Calculated properties

La<sub>2</sub>Ni<sub>3</sub>Ge [P-6m2, No. 187] was studied in r2SCAN, where its elongation of the equilibrium shape equals 1, its flatness of the equilibrium shape equals 1.11, its mean surface energy of the equilibrium shape equals 1.128 J/m², its formation energy of a 5 nm particle equals -0.314 eV per atom and its sphericity of the equilibrium shape equals 0.92.
zircon-type yttrium arsenate was studied in G0W0@r²SCAN, before the exciton, where its calculated band gap by G0W0, before the exciton equals 7.27 eV.
Within the study of adsorption in HSE06 (starting from r²SCAN+rVV10's structures), Ca<sub>2</sub>CdAs<sub>2</sub>(010) [Cm, No. 8] is found to have an adsorption energy of O by HSE06 of -0.93 eV.
Within RPBE, Hf<sub>2</sub>Pd<sub>3</sub>Zn(110) [P4mm, No. 99] is found to have an adsorption energy of H by RPBE of -0.32 eV.
Gd<sub>2</sub>Al<sub>3</sub> [R-3m, No. 166] was studied in r2SCAN, where its shear modulus equals 40 GPa and its Young's modulus equals 100 GPa.
Sr<sub>3</sub>Au<sub>4</sub>Al<sub>4</sub>(211) [I-43m, No. 217] was studied in PBEsol, where its surface energy equals 0.94 J/m2.
NdCu4Ag [F-43m, #216] was studied in r2SCAN, where its energy of formation equals -0.18 eV/atom.
cobalt sulfarsenide [Pmn2<sub>1</sub>, No. 31] was studied in r²SCAN+rVV10, where its bulk modulus equals 147 GPa.
NaHg<sub>2</sub>O<sub>2</sub>I [P6<sub>2</sub>22, No. 180] was studied in r²SCAN with spin-orbit coupling, where its spin splitting at the valence edge in r2SCAN equals 5 meV, its Rashba coefficient of the valence edge in r2SCAN equals 0.15 eV Å, its share of the valence edge's spins on one axis in r2SCAN equals 78 %, its overall share of the valence edge's spins on one axis in r2SCAN equals 69 % and its spin splitting at the conduction edge in r2SCAN equals 0.000 meV.
Within r2SCAN, Ca<sub>23</sub>Hf<sub>4</sub>TaO<sub>32</sub> [Cmmm, No. 65] is found to have a calculated band gap of 1.11 eV.
Li<sub>4</sub>Ba<sub>3</sub>Bi<sub>4</sub> [Immm, No. 71] was studied in r²SCAN+rVV10, where its bulk modulus equals 31 GPa.
TiCrAs [P-62m] was studied in r2SCAN, where its net moment equals 0.70 μB/atom.